Ba2MoO4 [I4/mmm]
functional: PBEsol+DMFT at 600 K, paramagnetic
mass enhancement m*/m from DFT+DMFT: 2.39
DMFT-calculated electronic heat capacity coefficient per f.u.: 18.5 mJ/(mol K²)
largest unscreened (instantaneous) local moment along one axis within DMFT: 1.95 Bohr magnetons
largest PM-state long-lived site magnetic moment along one axis calculated with DMFT: 1.12 Bohr magnetons
paramagnetic bandgap Eg calculated with DMFT: 0.0 eV

V7CrGa4N4 [P-3m1, #164]
functional: PBEsol+DMFT at 600 K, paramagnetic
mass enhancement m*/m from DFT+DMFT: 1.69
DMFT-calculated electronic heat capacity coefficient per f.u.: 57.4 mJ/(mol K²)
DMFT local moment μ_loc (instantaneous): 2.52 Bohr magnetons
DMFT local moment m_loc on long timescales: 1.56 Bohr magnetons
DMFT gap in the paramagnetic phase: 0.0 eV

tetragonal tungsten bronze Sr3Nb5O15
functional: PBEsol+DMFT at 600 K, paramagnetic
mass enhancement m*/m from DFT+DMFT: 1.10
DMFT-calculated electronic heat capacity coefficient per f.u.: 9.1 mJ/(mol K²)
largest unscreened (instantaneous) local moment along one axis within DMFT: 1.37 Bohr magnetons
largest PM-state long-lived site magnetic moment along one axis calculated with DMFT: 0.08 Bohr magnetons
DMFT gap in the paramagnetic phase: 0.0 eV

Z-phase CrTaN [P4/nmm]
functional: PBEsol+DMFT at 600 K, paramagnetic
mass enhancement m*/m from DFT+DMFT: 1.17
DMFT-calculated electronic heat capacity coefficient per f.u.: 2.6 mJ/(mol K²)
DMFT local moment μ_loc (instantaneous): 1.87 Bohr magnetons
DMFT local moment m_loc on long timescales: 0.00 Bohr magnetons
DMFT gap in the paramagnetic phase: 0.0 eV

technetium trioxide (TcO3) [Pnma, #62]
functional: PBEsol+DMFT at 600 K, paramagnetic
mass enhancement m*/m from DFT+DMFT: 1.22
DMFT-calculated electronic heat capacity coefficient per f.u.: 4.4 mJ/(mol K²)
largest unscreened (instantaneous) local moment along one axis within DMFT: 1.68 Bohr magnetons
largest PM-state long-lived site magnetic moment along one axis calculated with DMFT: 0.21 Bohr magnetons
DMFT gap in the paramagnetic phase: 0.0 eV

MnBe3 [I4/mmm], double counting: fixed, bands: pbesol, kelvin: 600
functional: PBEsol+DMFT at 600 K with a fixed double counting, paramagnetic
mass enhancement m*/m from DFT+DMFT: 1.95
DMFT-calculated electronic heat capacity coefficient per f.u.: 11.1 mJ/(mol K²)
largest PM-state long-lived site magnetic moment along one axis calculated with DMFT: 0.67 Bohr magnetons
largest unscreened (instantaneous) local moment along one axis within DMFT: 1.81 Bohr magnetons

Rh3V2O10 [P21/c, #14]
functional: PBEsol+DMFT at 600 K, paramagnetic
mass enhancement m*/m from DFT+DMFT: 1.19
DMFT-calculated electronic heat capacity coefficient per f.u.: 43.1 mJ/(mol K²)
largest unscreened (instantaneous) local moment along one axis within DMFT: 1.46 Bohr magnetons
largest PM-state long-lived site magnetic moment along one axis calculated with DMFT: 0.20 Bohr magnetons
DMFT gap in the paramagnetic phase: 0.0 eV